ωB97X-D3(BJ) run on the reactant complex of the gas-phase protolysis W(OH)2F4 + H2O → W(OH)3F3 + HF, singlet finished: interatomic distance R(W-F) for the bond cleaved during the reaction = 1.90 Å, Mayer bond order (MBO) of the W–F bond cleaved during the reaction = 0.90, interatomic distance R(H-O) for the bond cleaved during the reaction = 0.97 Å, Mayer bond order (MBO) of the H–O bond cleaved during the reaction = 0.97, separation of the tungsten and oxygen atoms between which the reaction forms a bond = 3.76 Å, W-O MBO (bond formed on reaction) = 0.03
ωB97X-V run on the reactant complex of the gas-phase ligand exchange WH3(O)F + BH3 → WH4(O) + BH2F, singlet finished: interatomic distance R(W-F) for the bond cleaved during the reaction = 1.88 Å, Mayer bond order (MBO) of the W–F bond cleaved during the reaction = 0.94, interatomic distance R(B-H) for the bond cleaved during the reaction = 1.24 Å, Mayer bond order (MBO) of the B–H bond cleaved during the reaction = 0.76, separation of the tungsten and hydrogen atoms between which the reaction forms a bond = 2.15 Å, W-H MBO (bond formed on reaction) = 0.18